DFT results

## NdSBr [#129]
HSE06+SOC results
net spin moment: 0.98 Bohr magnetons per atom

## FeIr4Si2 [R-3m]
BLYP results
net spin moment: 0.55 Bohr magnetons per atom

## Fe5Si [#123]
r²SCAN+SOC results
net spin moment: 2.05 Bohr magnetons per atom

## KUCuS3 [Cmcm], +0.5% uniaxial strain along [001]
PBEsol results
net spin moment: 0.33 Bohr magnetons per atom

## URh2Si2 [#69], +2.25% (110) biaxial strain
PBEsol results
net spin moment: 0.00 Bohr magnetons per atom

## Y3MnAl3SiGe [#174], FM state
mBEEF results
net spin moment: 0.25 Bohr magnetons per atom

## Fe8Co3Pt2Ni3 [#38], +1.6% biaxial (100) strain at constant perpendicular cell length
PBEsol results
net spin moment: 1.79 Bohr magnetons per atom

## Sc4Fe7P2 [#55]
PBE results
net spin moment: 0.00 Bohr magnetons per atom